CrRh2Se4 (C2/m) / DFT-r2SCAN / elastic tensor component C46 3.4 GPa
La3Re2O9 (P-1) / DFT-r2SCAN / elastic tensor component C45 1.2 GPa / elastic tensor component C46 -6.5 GPa / elastic tensor component C56 -5.2 GPa
tetragonal Ba2Au4Zn3Ge (P-4m2, tetragonal) / DFT-r2SCAN / elastic tensor component C11 108 GPa / elastic tensor component C12 37.9 GPa / elastic tensor component C13 57.8 GPa / elastic tensor component C33 95.6 GPa / elastic tensor component C44 23.4 GPa / elastic tensor component C66 8.4 GPa
K3H5P4O14 (C2/c) / DFT-r2SCAN / elastic tensor component C44 15.9 GPa / elastic tensor component C55 25.3 GPa / elastic tensor component C66 10.1 GPa / elastic tensor component C15 11.7 GPa / elastic tensor component C25 -6.6 GPa / elastic tensor component C35 2.7 GPa
orthorhombic CaLaNi (Cmcm, orthorhombic) / DFT-r2SCAN / elastic tensor component C11 61.3 GPa / elastic tensor component C12 17.2 GPa / elastic tensor component C13 33.5 GPa / elastic tensor component C22 34.7 GPa / elastic tensor component C23 25.6 GPa / elastic tensor component C33 44.4 GPa
triclinic AgOF (P-1, triclinic) / DFT-r2SCAN / elastic tensor component C44 4.1 GPa / elastic tensor component C55 2.2 GPa / elastic tensor component C66 7.6 GPa / elastic tensor component C14 3.4 GPa / elastic tensor component C15 4.0 GPa / elastic tensor component C16 -0.9 GPa
triclinic BaGa2SiS6 (P1, triclinic) / DFT-r2SCAN / elastic tensor component C45 3.7 GPa / elastic tensor component C46 0.8 GPa / elastic tensor component C56 4.5 GPa
Sr8RhSi2O14 (C2) / DFT-r2SCAN / elastic tensor component C44 32.1 GPa / elastic tensor component C55 42.1 GPa / elastic tensor component C66 55.8 GPa / elastic tensor component C15 15.8 GPa / elastic tensor component C25 9.3 GPa / elastic tensor component C35 -12.6 GPa